Simulation summary

Within r2SCAN with HSE06 band edges, a substitutional titanium impurity at the niobium site (Ti_Nb) in ζ-Nb2O5 (remark: this method missed its lab check on levels) is found to have a zero-phonon line (ZPL) for electron capture at q = 0 of 3.15 eV, a reorganization energy for electron capture by the q = 0 defect of 0.99 eV, a mean phonon energy ħω for electron capture at q = 0 of 57 meV, a HR factor S, lower limit (e⁻ capture, charge state 0) of 17.4, a classical ΔEb for nonradiative electron capture at charge 0 of 1.17 eV and an emission FWHM at 300 K for electron capture in charge state 0 of 0.63 eV.
Within r2SCAN-D4//ωB97X-D3(BJ), the gas-phase dissociation GaMe2(CF3) → GaMe(CF3) + CH3 (remark: not checked against measurements) is found to have a BDE(0 K) of 3.01 eV.
Within transition-state theory on rev-vdW-DF2//r2SCAN+rVV10, tricarbonyl(trimethylenemethane)ruthenium adsorbed on a full inhibitor layer of aniline (bound by aniline → C6H6N* + ½ H2; 2.0 per nm²), less one molecule per cell, on bare Co(0001) (1.47 nm² cell, gas at 10 Pa) (remark: not checked against measurements; with estimated vibrations) is found to have a log10 of the equilibrium fractional coverage by the intact molecule at 250 °C, ignoring reactions of -7.4.
Within rev-vdW-DF2 on r2SCAN+rVV10 geometries, one Ar atom in sp²-bonded a-BN (passing through the bottleneck of one cell (ring of 8 B and 8 N), centred 2.03 Å from the nearest atom of the undeformed glass, tightest contact Ar to B at 2.45 Å) (remark: not checked against measurements; the glass is a bond-switching model) is found to have a permeation barrier (highest point on the lowest-barrier path through the glass, relative to the free gas) of 2.10 eV and an Ea for diffusion (highest transition state on the easiest route through the glass vs. the most stable site) of 1.98 eV.
Within r2SCAN+rVV10, a C atom (bonded to 3 H and Al; one of 3 alike) of intact adsorbed AlMe3 on a-Al2O3 with OH coverage of 7.2 nm⁻² (coverage = 0.90/nm2) (remark: one small patch, and a learned potential made the glass; the surface is metastable, as it has a lower form; at best metastable, as a reacted form is lower; a bond of the surface opens) is found to have a smallest bond length d(C–H) of 1.09 Å, a maximum C–H bond length of 1.10 Å, a bond length d(C-Al) of 1.99 Å and a vertical distance above the highest heavy atom of the adsorbate-free surface of 1.7 Å.
tetragonal LaRuGe3 (space group I4mm, #107) (geometry optimized at the r²SCAN level) was studied in LAK + Boltzmann transport with a constant mean free path (remark: the same calculation in r2SCAN missed its lab check), where its normal Hall coefficient at 295 K (low field along a, negative for n-type conduction) equals -0.025 ×10⁻¹⁰ m³/C, its low-field ordinary Hall coefficient RH at 295 K for B ∥ c equals 1.62 ×10⁻¹⁰ m³/C and its ordinary Hall coefficient R0 in the weak-field limit at 295 K, averaged over directions (negative for electron-like carriers) equals 0.522 ×10⁻¹⁰ m³/C.
Within rev-vdW-DF2//r2SCAN+rVV10, H2O adsorbed on β-Si3N4(0001) with 6.0 F and 6.0 NH per nm² (coverage 0.67 per nm², intact) (remark: not checked against measurements) is found to have an Ead (negative values indicate attraction to the surface) of -0.38 eV.
Within scalar-relativistic r2SCAN, a pair of neutral V and Ga atoms in vacuum (lowest state found, referenced to the free atoms) (remark: not checked against measurements) is found to have an interaction potential at an internuclear distance of 0.25 Å of 7731.8 eV, an interaction potential at an internuclear distance of 0.3 Å of 5007.4 eV, an interaction potential at an internuclear distance of 0.35 Å of 3430.0 eV, an interaction potential at an internuclear distance of 0.4 Å of 2443.8 eV, an interaction potential at an internuclear distance of 0.45 Å of 1700.6 eV and an interaction potential at an internuclear distance of 0.5 Å of 1199.9 eV.
Within r2SCAN+rVV10, the reaction [C4H7O2]* + Mo(CO)6 → [C4H7O2]Mo(CO)5* + CO at a full inhibitor layer of butanoic acid (bound by nPrCOOH + OH* → C4H7O2* + H2O; 3.4 per nm²) on amorphous SiO2 with 4.1×10¹⁴ OH/cm² (cell footprint 1.45 nm²) (remark: an unconfirmed saddle; one patch of a glass that a learned potential made; the slab has a lower form) is found to have a Bader partial charge on the reacting O atom in the transition-state structure of -1.25 e, a Bader partial charge on the reacting Mo atom in the transition-state structure of 1.49 e and a Bader partial charge on the reacting C atom in the transition-state structure of 1.16 e.
Within DFT-HSE06, Re on Ga's site in beta-Ga2O3 (space group C2/m) (in its lowest form at each charge) (remark: the supercell may bias an open shell's anisotropy; not checked against measurements) is found to have an ε(+3/+2) − E_VBM at ΔV/V = -1.5% (hydrostatic) of 1.083 eV, an ε(+3/+2) − E_VBM at ΔV/V = +1.5% (hydrostatic) of 1.145 eV, a thermodynamic transition level ε(+3/+2) relative to the valence band maximum under -2% biaxial strain in the (001) plane of 1.092 eV, a thermodynamic transition level ε(+3/+2) relative to the valence band maximum under +2% biaxial strain in the (001) plane of 1.061 eV, a (+3/+2) charge transition level above the VBM at -1% strain under uniaxial stress along [100] of 1.132 eV and a (+3/+2) charge transition level above the VBM at +1% strain under uniaxial stress along [100] of 1.091 eV.
An O atom (bonded to 1 In and 3 Zn; 3.29 Å from the defect) at an O vacancy (charge 0; the missing O was bonded to 4 Zn; nearest metals Zn at 1.5 Å, Zn at 1.8 Å, Zn at 2.0 Å, Zn at 2.4 Å and Zn at 3.2 Å) in amorphous indium zinc oxide with an atomic In:Zn ratio of 1:5 was studied in DFT-r2SCAN (remark: not checked against measurements; a learned potential made the glass; with the core hole its sign may differ), where its initial-state chemical shift of the O 1s binding energy from its mean in the defect-free film equals 0.03 eV and its ΔEB(O 1s, initial state) with respect to the same site in the defect-free cell equals 0.01 eV.
An In atom (bonded to 5 O at 2.05 to 2.40 Å) in amorphous indium zinc oxide with an atomic In:Zn ratio of 1:3 (defect-free, melt-quenched sample 2) was studied in r2SCAN with semicore states (remark: such values missed their lab check, which had only other elements; a learned potential made the glass), where its indium-115 quadrupolar coupling C_Q equals -167 MHz.
Nb on Sn's site in rutile SnO2 (space group P42/mnm) (charge +1, no free-carrier scattering, 1e20 defects/cm³) was studied in r2SCAN + T-matrix and Boltzmann transport (remark: this method missed its lab check on dopants that give free carriers; the defect's scattering is probably a little low; the change in the bonds probably reaches beyond the atoms calculated), where its average phonon-defect scattering rate at 1.5 THz equals 0.36 ns⁻¹, its average phonon-defect scattering rate at 2 THz equals 1.9 ns⁻¹, its average phonon-defect scattering rate at 3 THz equals 36 ns⁻¹, its average phonon-defect scattering rate at 4 THz equals 30 ns⁻¹, its average phonon-defect scattering rate at 6 THz equals 26 ns⁻¹ and its average phonon-defect scattering rate at 8 THz equals 71 ns⁻¹.
Within r2SCAN+rVV10//rev-vdW-DF2, splitting of CCHCHCCHCC* into co-products CHCHC* and CCHCC* on the (10-15) face of ruthenium (remark: the same calculation in rev-vdW-DF2 missed its lab check) is found to have an activation energy from the adsorbed reactant of 1.27 eV.
Within DFT-HSE06, free-standing 1T-HfS2 monolayer with N at the S site (remark: a carrier spreads over the cell; such sites, shapes and spins missed their lab check) is found to have a total spin magnetization for charge state 0 of 1 μ_B, a d(N–Hf) to the nearest neighbour at q = 0 of 2.04 Å and a Bader (QTAIM) charge of the N atom, q = 0 of -1.65 e.
gaseous MoCl5(OMe2)⁻ (triplet, anion of: pentachloro(dimethyl ether)molybdenum) was studied in B2GP-PLYP-D3(BJ)//ωB97X-D3(BJ) (remark: the singlet is spin-contaminated, so the true gap is probably about twice this), where its electronic energy of the singlet state with respect to the triplet state equals 0.37 eV.
N on Al's site in wurtzite AlN (space group P63mc) (charge -2, spin 1, about Cs symmetry, nucleus: N with 1 N at 1.33 Å and 3 Al at 1.92 to 1.93 Å, 1.33 Å from the atom with the most spin) was studied in r2SCAN on HSE06 geometries (remark: in a test radical the isotropic part was over 25% off the all-electron value), where its a_iso(¹⁴N) equals 4.88 MHz and its ¹⁴N anisotropic hyperfine constant b (A∥ = a + 2b) equals -3.85 MHz.
Within rev-vdW-DF2, dissociation of adsorbed SiCl2CH3 into SiClCH3* and Cl* on Si-terminated C54 TiSi2(111) (remark: this method missed its lab check) is found to have an activation energy from the adsorbed reactant of 0.14 eV.
the gas-phase reaction SiMe3(NC4H8) + H2O → SiMe3(OH) + pyrrolidine (NC4H8: pyrrolidino) was studied in ωB97M-V//PBE0-D3(BJ) (remark: not checked against measurements; the barrier from the reactants' complex may be much higher), where its ΔH^‡ at 298 K for one step, referenced to isolated reactants equals 77.1 kJ mol⁻¹, its one-step free-energy barrier at T = 298 K and p = 1 bar, measured from the isolated reactants equals 126 kJ mol⁻¹, its one-step free-energy barrier at T = 500 K and p = 1 bar, measured from the isolated reactants equals 160 kJ mol⁻¹ and its one-step free-energy barrier at T = 700 K and p = 1 bar, measured from the isolated reactants equals 192 kJ mol⁻¹.
Within TASK on r2SCAN geometries, InP (space group F-43m) doped with Si to 1.2×10²¹ cm⁻³ (6.25% substitution of In) (neutral dopant repeated periodically, cell clamped at the dopant-free r2SCAN+rVV10 lattice, SO coupling ignored) (remark: not checked against measurements; the sampled k-points may miss some valleys) is found to have a Fermi level position above the CBM (pristine host, same electron density, compensating jellium) of 0.865 eV.
an additional magnesium atom in the amorphous Al2O3 matrix (charge state 0, averaged over the lowest-energy site in each cell) was studied in DD-PBE0 on r2SCAN geometries (remark: not checked against measurements; a learned potential made the glass; charge or spin leaves the guest in some cells), where its solution energy referenced to the isolated Mg atom equals -0.91 eV.
Sn replacing B at the coherent twin interface with (111) twin plane in cubic BAs (space group F-43m, #216) (ortho-twin, in the +1 charge state) was studied in r2SCAN (VASP), where its tin Bader net charge at the nearest site to the fault plane equals 0.7 e, its closest tin–arsenic contact at the position nearest the plane of the fault equals 2.435 Å, its Sn off-site displacement (site nearest the fault plane) equals 0.02 Å, its QTAIM charge of Sn at a site remote from the fault equals 0.7 e, its d_min(Sn–As) far from the fault equals 2.432 Å and its off-center displacement of Sn far from the fault equals 0.01 Å.
An iridium interstitial (Ir_i) in baddeleyite-type HfO2 (charge-state-specific ground-state geometry) was studied in DFT-HSE06 (remark: not checked against measurements), where its ΔE^f (q = -1, EF = Ev, hydrostatic, ΔV/V0 = -1.5%) equals 214 meV, its ΔE^f (q = -1, EF = Ev, hydrostatic, ΔV/V0 = +1.5%) equals -192 meV, its formation energy at -2% (001) biaxial strain relative to the unstrained crystal, charge state -1, Fermi level at the valence band maximum equals 552 meV, its formation energy at +2% (001) biaxial strain relative to the unstrained crystal, charge state -1, Fermi level at the valence band maximum equals -452 meV, its change in defect formation energy at -1% strain under uniaxial stress along [100], charge state -1, Fermi level at the VBM equals 73 meV and its change in defect formation energy at +1% strain under uniaxial stress along [100], charge state -1, Fermi level at the VBM equals -68 meV.
Within optB86b-vdW on r2SCAN geometries, Ag on Al's site in NiAl (space group Pm-3m) (remark: not checked against measurements) is found to have a heat of solution of silver (references: bulk Ag and bulk Al) of 1.70 eV.
Within optB88-vdW//rev-vdW-DF2, the step acac → CH3C(O)CHC(CH2)O + H with all species adsorbed on molybdenum (321) (acac: acetylacetonate) (remark: not checked against measurements) is found to have a reaction energy relative to isolated adsorbed species, without coadsorbate interactions of -0.58 eV.
Within ωB97M-V//PBE0-D3(BJ), the gas-phase reaction Mo(CO)5(NMe3) → Mo(CO)5 + NMe3 (remark: this method missed its lab check) is found to have a bond-breaking enthalpy at 298 K of 126.7 kJ mol⁻¹, a Gibbs free energy change of the reaction at 298 K and 1 bar of 80 kJ mol⁻¹, a Gibbs free energy change of the reaction at 500 K and 1 bar of 46 kJ mol⁻¹ and a Gibbs free energy change of the reaction at 700 K and 1 bar of 13 kJ mol⁻¹.
regular aluminum-oxygen bond near the interface of amorphous Al2O3 on amorphous SiO2 (0.6 Å into the amorphous Al2O3 from interface 1, total charge 0, reaction: Al-O + H2 → Al-H + H-O) was studied in r2SCAN+rVV10 (remark: one path at one site in one model; not checked against measurements), where its ΔE‡ (forward) equals 2.07 eV, its reverse reaction barrier equals 0.66 eV and its ΔE = E_final − E_initial equals 1.41 eV.
A Ga atom (neighbours O at 1.80, 1.83, 1.86 and 1.93 Å; nearest metal Zn at 3.02 Å; 3.93 Å from the defect) at an O vacancy (charge +1; the missing O was bonded to 1 Ga and 3 Zn; nearest metals Zn at 1.7 Å, Zn at 1.7 Å, Zn at 2.5 Å, Ga at 2.8 Å and Zn at 3.1 Å) in amorphous indium gallium zinc oxide with an atomic ratio of In:Ga:Zn = 1:3:6 was studied in HSE06 on r2SCAN geometries (remark: a learned potential made the glass; this form is never the stable one in HSE06), where its s-channel spin population in the atom's projector augmented-wave sphere equals 0.002 electrons, its on-site p spin magnetisation within the PAW radius equals 0.001 electrons and its nd↑ − nd↓ in the atom's PAW sphere equals 0.001 electrons.
the gas-phase dissociative ionization e⁻ + ZrCp(NMe2)2 → ZrCp(NMe2)⁺ (rearranged) + NMe2 + 2 e⁻ was studied in ωB97M-V//ωB97X-D3(BJ) (remark: not checked against measurements), where its 0 K thermochemical threshold energy equals 9.05 eV.
Within rev-vdW-DF2, CHCH2CH2C(ads) → CCH2CH2C(ads) + H(ads) on the Ir(211) surface (remark: this method missed its lab check) is found to have an activation energy from the adsorbed reactant of 0.33 eV.
Al at the coincidence interface of Ru(0001) with Al-terminated α-Al2O3(0001) (one solute atom per 0.76 nm², matched at 3:1 surface cells, rotated by 30°, Al2O3 strained by -1.6% and -1.6%) was studied in RPBE (remark: not checked against measurements; an idealized interface, with no sites tried inside the Al2O3; the cell's two interfaces act on each other across the thin layer), where its energy change on moving the solute from a substitutional site in bulk Ru to the most stable segregation site equals -0.66 eV.
A substitutional boron impurity at the carbon site complexed with an oxygen interstitial (B_C–O_i) in 4H-SiC (4H polytype, charge 0, spin 1/2, on the hexagonal site of C, about Cs symmetry, nucleus: C with 4 Si at 1.88 to 1.91 Å, 2.92 Å from the atom with the most spin) was studied in r2SCAN on HSE06 geometries (remark: this charge is never the stable one), where its Voronoi spin population of the atom equals 0.109 electrons.